DFT results

* amorphous In-Ga-Zn oxide (In:Ga:Zn = 1:3:2), O atom (bonded to 2 Ga and 1 Zn at 1.81 to 2.02 Å), defect-free, quenched sample 7: LAK on r2SCAN geometries (remark: such values missed their lab check; a learned potential made the glass) quadrupole coupling C_Q of ¹⁷O 3.31 MHz
* amorphous indium-gallium oxide (2:1 In:Ga), O atom (bonded to 1 In and 2 Ga; to 2 In and 1 Ga without the defect; 2.04 Å from the defect) at an O vacancy (charge +2; the missing O was bonded to 1 In and 2 Ga; nearest metals Ga at 2.3 Å, Ga at 2.4 Å, In at 2.4 Å, Ga at 3.1 Å and Ga at 3.1 Å): DFT (r2SCAN) (remark: such values missed their lab check; a learned potential made the glass; the structure isn't a minimum in HSE06; includes a lasting rearrangement of the glass) quadrupole coupling C_Q of ¹⁷O 5.08 MHz, field-gradient asymmetry η 0.68
* Ga₂O₃ with an amorphous structure, O atom (bonded to 3 Ga; 2.97 Å from the defect) at interstitial H (charge +1; as a hydroxyl; nearest metals Ga at 2.3 Å, Ga at 2.4 Å, Ga at 2.4 Å, Ga at 2.8 Å and Ga at 3.0 Å): HSE06 on r2SCAN geometries (remark: such values missed their lab check; a learned potential made the glass) quadrupole coupling C_Q of ¹⁷O 6.43 MHz
* amorphous oxide with a metal composition of In:Ga:Zn = 3:2:1, O atom (bonded to 2 In and 1 Ga; 3.19 Å from the defect) at an O vacancy holding one H (charge +1; as H on metal; the missing O was bonded to 3 In and 1 Ga; nearest metals In at 1.9 Å, In at 2.2 Å, In at 2.6 Å, Ga at 2.7 Å and In at 3.8 Å): HSE06 on r2SCAN geometries (remark: such values missed their lab check; a learned potential made the glass) quadrupole coupling C_Q of ¹⁷O 5.64 MHz
* InGaZnO₄ with an amorphous structure, O atom (neighbours Zn at 1.98 Å (which has 4 O), In at 2.08 Å (5 O), In at 2.13 Å (4 O), Ga at 2.32 Å (4 O); 2.23 Å from the defect) at an O vacancy (charge 0; the missing O was bonded to 1 In, 2 Ga and 1 Zn; nearest metals Ga at 1.5 Å, Ga at 1.7 Å, Zn at 2.2 Å, In at 2.4 Å and Ga at 3.5 Å): LAK on r2SCAN geometries (remark: such values missed their lab check; a learned potential made the glass) quadrupole coupling C_Q of ¹⁷O 3.89 MHz, field-gradient asymmetry η 0.44
* amorphous indium-gallium oxide (1:1 In:Ga), O atom (bonded to 2 In and 1 Ga; 2.65 Å from the defect) at an O vacancy (charge +2; the missing O was bonded to 3 In and 1 Ga; nearest metals In at 2.2 Å, Ga at 2.3 Å, In at 2.5 Å, In at 2.6 Å and Ga at 3.8 Å): HSE06 on r2SCAN geometries (remark: such values missed their lab check; a learned potential made the glass) quadrupole coupling C_Q of ¹⁷O 6.68 MHz
* amorphous oxide with a metal composition of In:Ga:Zn = 4:2:3, O atom (bonded to 3 In at 2.06 to 2.12 Å), defect-free, quenched sample 4: HSE06 on r2SCAN geometries (remark: such values missed their lab check; a learned potential made the glass) quadrupole coupling C_Q of ¹⁷O 5.53 MHz
* amorphous oxide with a metal composition of In:Ga:Zn = 1:4:1, O atom (bonded to 2 Ga and 1 Zn; 3.60 Å from the defect) at an O vacancy (charge 0; the missing O was bonded to 1 In and 1 Ga; nearest metals Ga at 1.6 Å, In at 1.7 Å, Ga at 2.8 Å, Zn at 3.0 Å and Ga at 3.7 Å): DFT (r2SCAN) (remark: such values missed their lab check; a learned potential made the glass) quadrupole coupling C_Q of ¹⁷O -3.75 MHz, field-gradient asymmetry η 0.86
* amorphous oxide with a metal composition of In:Ga:Zn = 5:1:3, O atom (bonded to 1 Ga and 2 Zn at 1.82 to 1.95 Å), defect-free, quenched sample 1: r2SCAN with semicore states (remark: such values missed their lab check; a learned potential made the glass) quadrupole coupling C_Q of ¹⁷O 4.48 MHz
* amorphous oxide with a metal composition of In:Ga:Zn = 4:1:1, O atom (bonded to 3 In at 2.11 to 2.21 Å), defect-free, quenched sample 1: r2SCAN with semicore states (remark: such values missed their lab check; a learned potential made the glass) quadrupole coupling C_Q of ¹⁷O 4.41 MHz
* amorphous oxide with a metal composition of In:Ga:Zn = 1:2:1, O atom (bonded to 1 In, 1 Ga and 1 Zn; 3.91 Å from the defect) at an O vacancy holding one H (charge -1; as H on metal; the missing O was bonded to 1 In and 2 Ga; nearest metals In at 1.6 Å, Ga at 1.7 Å, Ga at 2.0 Å, Zn at 3.4 Å and In at 3.8 Å): HSE06 on r2SCAN geometries (remark: such values missed their lab check; a learned potential made the glass; metals trap two of the electrons, and in HSE06 such forms are almost never as stable as charge +1) quadrupole coupling C_Q of ¹⁷O 4.04 MHz
* amorphous oxide with a metal composition of In:Ga:Zn = 1:3:6, O atom (bonded to 2 Ga and 1 Zn; 3.07 Å from the defect) at interstitial H (charge -1; as H on metal; nearest metals Zn at 1.7 Å, In at 1.9 Å, Zn at 2.8 Å, Zn at 2.9 Å and Zn at 3.2 Å): LAK on r2SCAN geometries (remark: such values missed their lab check; a learned potential made the glass; usually not the lowest form at this charge) quadrupole coupling C_Q of ¹⁷O 5.50 MHz
* amorphous In-Ga-Zn oxide (In:Ga:Zn = 1:1:2), O atom (bonded to 1 Ga and 3 Zn at 1.95 to 2.01 Å), defect-free, quenched sample 1: HSE06 on r2SCAN geometries (remark: such values missed their lab check; a learned potential made the glass) quadrupole coupling C_Q of ¹⁷O 2.44 MHz
* In₂O₃ with an amorphous structure, O atom (bonded to 4 In; 3.71 Å from the defect) at interstitial H (charge -1; as a hydroxyl; nearest metals In at 2.6 Å, In at 2.7 Å, In at 3.0 Å, In at 3.2 Å and In at 3.2 Å): LAK on r2SCAN geometries (remark: such values missed their lab check; a learned potential made the glass; it may ionize in a larger cell; metals trap two of the electrons, and in HSE06 such forms are almost never as stable as charge +1; includes a lasting rearrangement of the glass) quadrupole coupling C_Q of ¹⁷O 3.39 MHz
* amorphous oxide with a metal composition of In:Ga:Zn = 10:1:1, O atom (bonded to 2 In, 1 Ga and 1 Zn; 3.61 Å from the defect) at interstitial H (charge -1; as H on metal; nearest metals In at 1.9 Å, In at 2.0 Å, Ga at 2.8 Å, Ga at 3.0 Å and In at 3.1 Å): LAK on r2SCAN geometries (remark: such values missed their lab check; a learned potential made the glass; usually not the lowest form at this charge) quadrupole coupling C_Q of ¹⁷O 1.84 MHz
* amorphous gallium-zinc oxide (2:1 Ga:Zn), O atom (bonded to 2 Ga and 1 Zn; 3.70 Å from the defect) at interstitial H (charge +1; as a hydroxyl; nearest metals Zn at 2.3 Å, Ga at 2.4 Å, Zn at 2.6 Å, Zn at 2.8 Å and Ga at 3.1 Å): DFT (r2SCAN) (remark: such values missed their lab check; a learned potential made the glass) quadrupole coupling C_Q of ¹⁷O 5.30 MHz, field-gradient asymmetry η 0.73
* amorphous In-Zn oxide (In:Zn = 1:1), O atom (bonded to 4 In; 3.94 Å from the defect) at interstitial H (charge -1; as H on metal; nearest metals In at 1.8 Å, In at 2.0 Å, In at 2.9 Å, In at 2.9 Å and In at 3.0 Å): DFT (r2SCAN) (remark: such values missed their lab check; a learned potential made the glass; usually not the lowest form at this charge) quadrupole coupling C_Q of ¹⁷O -1.67 MHz, field-gradient asymmetry η 0.65
* amorphous gallium-zinc oxide (1:1 Ga:Zn), O atom (bonded to 2 Ga and 1 Zn; 3.59 Å from the defect) at interstitial H (charge +1; as a hydroxyl; nearest metals Ga at 2.3 Å, Zn at 2.3 Å, Ga at 2.4 Å, Ga at 2.6 Å and Zn at 2.8 Å): HSE06 on r2SCAN geometries (remark: such values missed their lab check; a learned potential made the glass) quadrupole coupling C_Q of ¹⁷O 6.01 MHz
* amorphous In-Ga-Zn oxide (In:Ga:Zn = 2:1:2), O atom (bonded to 2 In and 2 Zn; 3.43 Å from the defect) at an O vacancy holding one H (charge -1; as H on metal; the missing O was bonded to 3 In and 1 Ga; nearest metals Ga at 1.6 Å, In at 2.2 Å, In at 2.4 Å, In at 2.5 Å and Ga at 3.4 Å): HSE06 on r2SCAN geometries (remark: such values missed their lab check; a learned potential made the glass; the structure isn't a minimum in HSE06; it may ionize in a larger cell; metals trap two of the electrons, and in HSE06 such forms are almost never as stable as charge +1) quadrupole coupling C_Q of ¹⁷O 2.51 MHz
* amorphous oxide with a metal composition of In:Ga:Zn = 3:1:1, O atom (bonded to 4 In; 2.59 Å from the defect) at interstitial H (charge -1; as a hydroxyl; nearest metals In at 2.5 Å, Zn at 2.7 Å, In at 2.7 Å, In at 2.8 Å and In at 3.1 Å): DFT (r2SCAN) (remark: such values missed their lab check; a learned potential made the glass; it may ionize in a larger cell; metals trap two of the electrons, and in HSE06 such forms are almost never as stable as charge +1; includes a lasting rearrangement of the glass) quadrupole coupling C_Q of ¹⁷O -2.13 MHz, field-gradient asymmetry η 0.82
* amorphous In-Ga-Zn oxide (In:Ga:Zn = 2:2:1), O atom (bonded to 1 In and 2 Zn at 1.91 to 2.11 Å), defect-free, quenched sample 3: HSE06 on r2SCAN geometries (remark: such values missed their lab check; a learned potential made the glass) quadrupole coupling C_Q of ¹⁷O 5.10 MHz
* amorphous In-Ga oxide (In:Ga = 3:1), O atom (bonded to 1 In and 2 Ga at 1.92 to 2.11 Å), defect-free, quenched sample 1: HSE06 on r2SCAN geometries (remark: such values missed their lab check; a learned potential made the glass) quadrupole coupling C_Q of ¹⁷O 4.14 MHz
* amorphous oxide with a metal composition of In:Ga:Zn = 3:1:2, O atom (bonded to 2 In and 1 Ga; to 2 In, 1 Ga and 1 Zn without the defect; 3.02 Å from the defect) at an O vacancy (charge +2; the missing O was bonded to 3 In and 1 Zn; nearest metals In at 2.4 Å, In at 2.4 Å, In at 2.4 Å, Zn at 2.9 Å and In at 3.2 Å): DFT (r2SCAN) (remark: such values missed their lab check; a learned potential made the glass) quadrupole coupling C_Q of ¹⁷O -3.21 MHz, field-gradient asymmetry η 0.76